{"compound": "SnAu2Pd3As2", "space_group": "Cm", "method": "DFT-LDA", "remark": "doubtful: it includes the strain energy of another functional's geometry", "ΔE_mix vs. Immm Au5SnAs2 and Immm Pd5SnAs2 [meV per atom]": -8.346}